Compound; Symmetry; Case; Theory; Result
Pt3Zn5; Pmm2; -; DFT-PBE; d_max from Zn to its first coordination shell 2.870 Å
ZnWO4; P2/c; +1.5% uniaxial strain along [100]; DFT-PBEsol; "d_max from Zn to its first coordination shell 2.200 Å; strain averaged over the two transverse directions -0.479 %"
orthorhombic CdMnZnS3; #44; under biaxial strain of +0.75% in the (001) plane; DFT-PBEsol; "d_max from Zn to its first coordination shell 2.344 Å; strain component in the direction normal to (001) -1.006 %"
monoclinic ZnGeO2; #12; under an applied pressure of 3 GPa; rev-vdW-DF2; "d_max from Zn to its first coordination shell 2.229 Å; volume change -3.583 %"
ZnC2Se2; Pc; +2.4% biaxial strain in the (010) plane; DFT-PBEsol; "d_max from Zn to its first coordination shell 2.547 Å; strain component in the direction normal to (010) -1.630 %"
monoclinic HgZn4S3Se2; #8; under biaxial strain of -2% in the (0001) plane; DFT-PBEsol; "d_max from Zn to its first coordination shell 2.434 Å; strain component in the direction normal to (0001) 1.385 %"
monoclinic Cd5ZnS5Se; #3; +1.5% [001] uniaxial strain; DFT-r2SCAN; "d_max from Zn to its first coordination shell 2.361 Å; strain averaged over the two transverse directions -0.586 %"
orthorhombic NaZnHCl2; #47; under an applied pressure of 5 GPa; DFT-PBE; "d_max from Zn to its first coordination shell 1.674 Å; volume change -9.702 %"
ZnSnPAs; I212121; -; DFT-PBE; d_max from Zn to its first coordination shell 2.494 Å
CdZnW2O8; P2; at 10 GPa; DFT-PBEsol; "d_max from Zn to its first coordination shell 2.180 Å; volume change -5.904 %"
monoclinic Pb3Zn2SeTe4; #12; +0.8% [100] uniaxial strain; DFT-r2SCAN; "d_max from Zn to its first coordination shell 2.712 Å; strain averaged over the two transverse directions -0.191 %"
monoclinic MgZnSe2; #8; under biaxial strain of -0.8% in the (100) plane; DFT-r2SCAN; "d_max from Zn to its first coordination shell 2.472 Å; strain component in the direction normal to (100) 0.757 %"
monoclinic MgZnO2; #8; under biaxial strain of +1% in the (010) plane; DFT-PBEsol; "d_max from Zn to its first coordination shell 2.004 Å; strain component in the direction normal to (010) -1.031 %"
orthorhombic ZnGeN2; #46; under an applied pressure of 5 GPa; DFT-r2SCAN; "d_max from Zn to its first coordination shell 2.045 Å; volume change -6.076 %"
orthorhombic Na2ZnSi2O6; #43; +1.5% [010] uniaxial strain; DFT-PBE; "d_max from Zn to its first coordination shell 1.990 Å; strain averaged over the two transverse directions -0.502 %"
monoclinic MnZnS2; #8; under biaxial strain of +2% in the (010) plane; DFT-PBEsol; "d_max from Zn to its first coordination shell 2.353 Å; strain component in the direction normal to (010) -1.744 %"